Simulation summary

## Zr4InC2As (P-6m2)
r²SCAN results
Vzz at the As nucleus: -4.91 ×10²¹ V/m²
EFG asymmetry parameter η at the As site: 0.00
As NQCC (absolute value): 36.9 MHz
frequency of the uppermost As NQR line: 18.5 MHz

## Cs4UGe8O20 (P21/c)
r2SCAN+U results
minimum Ge–O interatomic distance: 1.72 Å
minimum U–O interatomic distance: 2.20 Å
minimum Cs–O interatomic distance: 3.03 Å